Computed values

Crystal, Space group, Theory, Result
strontium gallium vanadium oxide Sr2GaVO6, #225, r2SCAN meta-GGA, modulus of rigidity 109 GPa; elastic modulus (E) 273 GPa; ν 0.25; crystallographic density Dx 5.72 g/cm³; inverse volume compressibility 185 GPa; universal anisotropy index (5G_V/GR + KV/KR − 6) 0.14
potassium indium neptunium chloride KIn2NpCl6, #146, r²SCAN+rVV10, net magnetic moment μ 0.4 Bohr magnetons per atom
Ir3Au2In8, Cmmm, r2SCAN meta-GGA, average net Bader charge per Ir atom -1.13 e; average net Bader charge per Au atom -1.05 e; average net Bader charge per In atom 0.68 e
strontium zinc arsenide Sr2ZnAs, #38, r²SCAN+rVV10, reflectance dip wavelength 420 nm; R at the reflectance dip 31 %